Q: What does LAK on r²SCAN geometries give for an In atom (bonded to 6 O; 3.47 Å from the defect) at interstitial H (charge +1; as a hydroxyl; nearest metals Ga at 2.4 Å, Ga at 2.6 Å, Zn at 2.6 Å, Zn at 2.9 Å and Ga at 3.0 Å) in a-InGaZnO4 (low density, 5.53 g/cc) (remark: such values missed their lab check, which had only other elements; a learned potential made the glass; the sign means little, as η is near 1)?
A: The QCC C_Q for In-115 is 177 MHz.